{"formula": "amorphous TiO2 with 4.1 OH per nm²", "case": "tetrakis(dimethylamido)hafnium adsorbed on a full inhibitor layer of acetic acid (bound by AcOH + OH* → C2H3O2* + H2O; 4.1 per nm²), 1.46 nm² cell", "xc": "rev-vdW-DF2//r²SCAN+rVV10", "remark": "not checked against measurements; one patch of a glass that a learned potential made", "adsorption energy of the intact molecule, negative when bound [eV]": -0.78}
{"formula": "pseudomorphic Pd overlayer on Ir(110)", "xc": "r²SCAN+rVV10", "remark": "this method missed its lab check on wetting; this method wrongly makes the bulk metal magnetic", "formation energy per atom of monolayer 1 relative to the unstrained bulk metal (negative = wetting) [eV]": -0.63, "incremental formation energy per atom of layer 2 vs. unstrained bulk metal [eV]": -0.17, "incremental formation energy per atom of layer 3 vs. unstrained bulk metal [eV]": 0.09, "change in surface energy on adding the first monolayer, relative to the bulk metal [J/m^2]": -0.98}
{"formula": "TiN(111) covered by 2/3 ML O + 1/3 ML OH, both on the N sites that continue the bulk lattice", "case": "surface O atom (bonded to 3 Ti, and to Hf of the adsorbate; 0.1 Å above the adsorbate-free surface's top heavy atom) beside intact adsorbed Hf(OMe)4, adsorbate coverage of 1.08 per nm²", "xc": "r²SCAN ΔSCF on r²SCAN+rVV10 geometries", "remark": "its lab check passed, but had no case like this; an idealized termination", "O 1s core-electron binding energy (CEBE) from EF on a scale anchored to one measured line [eV]": 530.96}
{"formula": "amorphous mixed oxide of indium, gallium and zinc in the atomic proportions 1:1:4", "case": "O atom (bonded to 4 Zn; 3.07 Å from the defect) at an O vacancy holding one H (charge -1; as H on metal; the missing O was bonded to 1 In, 1 Ga and 2 Zn; nearest metals Zn at 1.6 Å, In at 1.6 Å, Zn at 2.1 Å, Zn at 2.4 Å and Ga at 2.9 Å)", "xc": "r2SCAN", "remark": "not checked against measurements; a learned potential made the glass; it may ionize in a larger cell; metals trap two of the electrons, and in HSE06 such forms are almost never as stable as charge +1; without the cell's charged background, about 0.2 eV higher per unit of positive charge; with the core hole its sign may differ", "initial-state ΔBE(O 1s) vs. the O mean in the defect-free film [eV]": -0.26, "initial-state O 1s core-level shift (CLS) from the same atom's binding energy in the pristine structure [eV]": -0.01}
{"formula": "single Co atom adsorbed on the H-passivated Si(100)-2×1 surface with one H per dimer atom", "xc": "r²SCAN+rVV10", "shortest distance to an H atom at the transition state of the lowest-barrier hop [Å]": 1.69, "zTS − z_top(clean) for the lowest-barrier hop [Å]": -1.42, "absolute value of the Hirshfeld-projected spin moment on the adatom, easiest-hop TS [μB]": 1.10}
{"formula": "uncovered (0001) face of ruthenium", "case": "surface Ru atom (bonded to H and 9 Ru, and to Si of the adsorbate; 0.1 Å above the adsorbate-free surface's top heavy atom) beside reacted SiHCl3 (split into Cl2Si (on Ru), H (on Ru) and Cl (on Ru)), adsorbate coverage of 0.99 per nm²", "xc": "PBEsol ΔSCF on r²SCAN+rVV10 geometries", "remark": "its lab check passed, but had no case like this; other products may be lower", "Ru 3d5/2 core-electron binding energy (CEBE) from EF on a scale anchored to one measured line [eV]": 279.64, "XPS chemical shift of Ru 3d5/2 from the substrate component [eV]": -0.36}
{"formula": "interstitial O in amorphous In-Zn oxide (In:Zn = 1:2)", "case": "at a site where it rests at charge 0 as a peroxide ion, with O bonded to Zn at 1.97 Å, Zn at 2.08 Å, and O bonded to In at 2.13 Å, In at 2.23 Å, Zn at 2.42 Å", "xc": "DD-PBE0", "remark": "a learned potential made the glass; not checked against measurements, and a related check on crystals missed; a single hole may be bound too weakly; one site in one model", "transition level ε(0/-) measured down from the CBM [eV]": 0.50, "transition level ε(-/2-) measured down from the CBM [eV]": 0.89, "transition level ε(0/-) measured from the VBM [eV]": 2.23, "transition level ε(-/2-) measured from the VBM [eV]": 1.84}
{"formula": "3C-SiC", "sg": "F-43m", "case": "N on C's site, charge +1, no free-carrier scattering, 1e20 defects/cm³", "xc": "HSE06 (partly with r²SCAN force constants) + T-matrix and Boltzmann transport", "remark": "the same calculation in r2SCAN missed its lab check on dopants that give free carriers; the change in the bonds probably reaches beyond the atoms calculated", "LTC at room temperature with the defect modelled solely by its mass difference ΔM [W/m-K]": 539}